{"compound": "TeMoO6", "system": "2D form", "method": "DFT (PBEsol)", "remark": "doubtful", "minimum first-shell distance around Te [Å]": 1.764}